Calculated properties

Within HSE06, Au on Ga's site in zinc-blende GaP (F-43m) (charge -1, spin 1/2, about Cs symmetry, nucleus: Au with 4 P at 2.40 to 2.42 Å, part of the defect, 2.42 Å from the atom with the most spin) is found to have a net spin on the atom (in its Voronoi cell) of 0.228 electrons, a net s spin on the atom (in its PAW sphere) of -0.004 electrons, a net p spin on the atom (in its PAW sphere) of 0.048 electrons and a net d spin on the atom (in its PAW sphere) of 0.144 electrons.

an H interstitial near the SiO2/GaN(1-100) interface (3.5 Å into the amorphous SiO2 from interface 2, bonded to 1 O at charge +1, bonded to 1 Si at charge -1, Fermi level at the VBM of GaN, against H2 molecules) was studied in HSE06 (remark: one site in one model; its depth differs with its charge; not checked against measurements), where its formation energy (charge +1) equals -2.24 eV.

a single Ru adatom at a close-packed step of Ni(100) was studied in RPBE (remark: the same calculation in r2SCAN+rVV10 missed its lab check on barriers; the adatom is metastable, as it's lower once it enters or rearranges the surface), where its hopping barrier on the upper terrace equals 0.865 eV, its hopping barrier along the step's foot equals 0.442 eV, its barrier for descending the step by a hop, from its upper edge equals 1.262 eV, its Ehrlich-Schwoebel barrier by a hop (descent saddle less terrace saddle) equals 0.457 eV, its barrier for descending the step by exchange, from its upper edge equals 0.674 eV and its Ehrlich-Schwoebel barrier by exchange (descent saddle less terrace saddle) equals -0.131 eV.

Within r2SCAN, a Ta–Al defect pair (TaZr–AlZr) in monoclinic ZrO2 (most stable geometry for each charge state) (remark: not checked against measurements) is found to have a relaxation volume (charge 0) of -8.4 Å³, a slope of the formation energy with tensile biaxial strain in the (001) plane (charge 0) of 265 meV/% and a slope of the formation energy with tensile strain under uniaxial stress along [100] (charge 0) of 49 meV/%.

Within r2SCAN+rVV10, the reaction Ga(NH3)* + 3 F* → GaF3(NH3)(g) at the added Ga atom (originally bonded to 6 F) on GaF3(01-12) with a single extra GaF3 formula unit (A = 2.01 nm² per surface cell) (remark: not checked against measurements) is found to have a desorption energy of the etch product of 3.05 eV.

Within LAK on r2SCAN geometries, an O atom (bonded to 3 In and 1 Zn; 2.95 Å from the defect) at an O vacancy with one H 3.3 Å away (charge -1; as H on metal; the missing O was bonded to 2 Ga and 1 Zn; the metals nearest to the vacant site are Ga at 1.6 Å, In at 2.0 Å, Ga at 2.2 Å, Zn at 3.3 Å and In at 3.7 Å) in amorphous indium gallium zinc oxide with an atomic ratio of In:Ga:Zn = 10:1:1 (remark: such values missed their lab check; a learned potential made the glass; it may ionize in a larger cell; metals trap two of the electrons, and in HSE06 such forms are almost never as stable as charge +1; includes a lasting rearrangement of the glass) is found to have a quadrupole coupling C_Q of ¹⁷O of -1.30 MHz.

A P–Ca defect pair (PN–CaGa) in GaN (charge 0, spin 1/2, about C3v symmetry, nucleus: N with 4 Ga at 1.95 to 1.97 Å, 3.13 Å from the atom with the most spin, mean of 3 alike) was studied in r2SCAN on HSE06 geometries (remark: in a test radical the isotropic part was over 25% off the all-electron value), where its isotropic ¹⁴N hyperfine coupling a equals 8.57 MHz and its axial ¹⁴N hyperfine coupling b (A∥ = a + 2b) equals 3.52 MHz.

Within r2SCAN, Ga migration by the vacancy mechanism in cubic Sc2O3 (Ia-3) (path: the lowest for long-range travel, on Sc's site, paired with a vacancy of Sc, charge -3) (remark: a rival form or path lies close; not checked against measurements) is found to have a migration volume (positive if pressure raises the barrier) of -2.3 Å³, a slope of the migration barrier with tensile biaxial strain in the (001) plane (minimum over orientations) of -28 meV/%, a slope of the migration barrier with tensile biaxial strain in the (001) plane (maximum over orientations) of 141 meV/%, a slope of the migration barrier with tensile strain under uniaxial stress along [110] (minimum over orientations) of -52 meV/% and a slope of the migration barrier with tensile strain under uniaxial stress along [110] (maximum over orientations) of 98 meV/%.

Within DD-PBE0 on HSE06 geometries, Al on Zr's site next to W on Hf's site in HfZrO4 (Pc) (polar orthorhombic phase, Hf and Zr in alternate (001) planes, charge -2, spin 3/2, about C1 symmetry, nucleus: O with 1 Hf at 2.03 Å and 2 Zr at 2.03 to 2.14 Å, 2.89 Å from the atom with the most spin) is found to have an isotropic ¹⁷O hyperfine coupling a of -7.12 MHz, an axial ¹⁷O hyperfine coupling b (A∥ = a + 2b) of -0.82 MHz and a net spin on the atom (in its Voronoi cell) of 0.031 electrons.

Within r2SCAN, Cr solute at the Σ5(310)[001] STGB in fcc Ir (Ir substitutional site, 2.3 Å off the boundary plane, 1 solute/0.94 nm²) (remark: this method missed its lab check) is found to have a segregation energy from a substitutional site in bulk Ir (negative if bound) of 0.06 eV.

polar orthorhombic HfO2 with Ce substituting for 12.5% of the cations ((001)-oriented film at +2% epitaxial strain, biaxial, one Hf28Ce4O64 special quasirandom structure, uniform switching in which polar layers become spacers and vice versa) was studied in HSE06 on r2SCAN+rVV10 geometries (remark: not checked against measurements; the path passes a structure below both polar states; may be too low, as this method's own top may lie elsewhere), where its switching barrier equals 9.5 meV per formula unit.

Within r2SCAN on PBEsol geometries, silver atoms randomly occupying tantalum lattice sites in Ta (Im-3m, #229) (c = 12.0/100 per lattice site) is found to have a density of states at the Fermi level of 0.93 states/(eV atom).

Within PBEsol, randomly placed Pt atoms on Co sites in CoSi2 (Fm-3m) (2.9 per 100 lattice sites, or 9% of the Co sites) is found to have a typical distance from Pt to the nearest Pt of 3.83 Å, a typical distance from Pt to the nearest Co of 3.77 Å, a typical distance from Pt to the nearest Si of 2.44 Å, a typical distance from Co to the nearest Co of 3.74 Å, a typical distance from Co to the nearest Si of 2.28 Å and a typical distance from Si to the nearest Si of 2.60 Å.

an O vacancy near the SiO2 interface on the polar faces of 4H-SiC (model 3) (0.8 Å from interface 1 on the amorphous SiO2 side, Si-face (0001) 4H-SiC/SiO2 interface) was studied in TASK (remark: one site in one model; one charge is only metastable; the same calculation in HSE06 missed its lab check), where its transition level above valence band of 4H-SiC (+2/0) equals -0.56 eV and its transition level above valence band of 4H-SiC (+1/0) equals -1.35 eV.

Within CCSD(T)//ωB97X-D3(BJ), the gas-phase dissociative ionization e⁻ + Mo(C6H6)(CO) → Mo(CO) + C6H6⁺ + 2 e⁻ (remark: not checked against measurements; some of this molecule's thresholds have a large triples correction) is found to have a thermochemical threshold energy at 0 K of 12.26 eV.

Within r2SCAN, an O atom (bonded to 1 In and 3 Zn at 1.93 to 2.21 Å) in amorphous indium gallium zinc oxide with an atomic ratio of In:Ga:Zn = 2:1:2 (defect-free quenched configuration #5) (remark: such values missed their lab check; a learned potential made the glass) is found to have a quadrupole coupling C_Q of ¹⁷O of 1.70 MHz and a field-gradient asymmetry η of 0.76.